Crystal, Case, Method, Remark, Bond dissociation energy at 0 K [eV]
gas-phase dissociation HiPr-fmd → (CH3)2CHNCHNH + iPr, "parent molecule: N,N'-diisopropylformamidine", r²SCAN-D4//ωB97X-D3(BJ), not checked against measurements, 3.05
GeCl3(O2CH) → GeCl2(O2CH) + Cl (gas phase), -, r²SCAN-D4//ωB97X-D3(BJ), not checked against measurements, 3.67
the gas-phase dissociation Ir(MeCp)2 → Ir(MeCp) + MeCp, -, B2GP-PLYP-D3(BJ)//ωB97X-D3(BJ), not checked against measurements, 4.98
the gas-phase dissociation SiF2(NEt2) → SiF2 + NEt2, -, ωB97M-V//ωB97X-D3(BJ), not checked against measurements, 1.82
the gas-phase dissociation VO2Cl → VOCl + O, -, CCSD(T)//ωB97X-D3(BJ), not checked against measurements; some of this molecule's thresholds have a large triples correction, 5.81
IrH(PF3)3 → Ir(PF3)3 + H (gas phase), -, PBE0-D3(BJ)//ωB97X-D3(BJ), not checked against measurements, 3.40
gas-phase dissociation WCp(NO) → WCp + NO, -, B2GP-PLYP-D3(BJ)//ωB97X-D3(BJ), not checked against measurements; a ground state's spin is unsure; a structure keeps a stray imaginary mode, 3.68
the gas-phase dissociation NHEt → NEt + H, parent molecule: ethylaminyl radical, r²SCAN-D4//ωB97X-D3(BJ), not checked against measurements, 3.57